Calculated properties

Calculations on the etch step (*NH)Si(CH3)3 + HF(g) → *NH2 + SiF(CH3)3(g) (HF breaking the last Si-N back bond) on α-cristobalite SiO2(101) slab terminated by 4.9 single Si–OH groups per nm² of surface (supercell cross-section 1.63 nm²) with HSE06-D3(BJ)//r2SCAN+rVV10 with a ωB97M-V cluster correction (remark: r2SCAN+rVV10 missed its lab check on barriers; a higher saddle may lie on the way; the saddle covers only a later part of the step) yield a barrier height ΔE‡ above the adsorbed pre-reaction complex of 0.48 eV, an ETS (relative to separated reactants) of -0.22 eV and a max(E_later − E_earlier) over all pairs of states on the reaction pathway, desorption included of 0.55 eV. With HSE06-D3(BJ)//r2SCAN+rVV10 with a CCSD(T) cluster correction, we obtain for the etch step (*Si)3SiBr + H2O(g) → (*Si)3Si(OH) + HBr(g) (H2O replacing Br) on slab of Si(111) whose top-layer atoms are each capped with one Br (supercell cross-section 1.15 nm²) (remark: r2SCAN+rVV10 missed its lab check on barriers; a higher saddle may lie on the way) a barrier height ΔE‡ above the adsorbed pre-reaction complex of 1.81 eV, an ETS (relative to separated reactants) of 1.67 eV and a reverse activation barrier with respect to the adsorbed final state of 1.80 eV. With RPBE//r2SCAN+rVV10, we obtain for the reaction N-H* + Mn(EtCp)2 → N-Mn(EtCp)* + EtCpH (first ligand exchange) on β-Si3N4(0001) terminated with 6.0 NH2 and 6.0 NH groups per nm² (periodic surface cell, 1.50 nm²) (remark: r2SCAN+rVV10 missed its lab check on barriers; a higher saddle may lie on the way; a spin crossing wasn't calculated) a ΔE‡ (from the adsorbed state) of 2.32 eV and an Eb,rev referenced to the adsorbed products of 0.53 eV.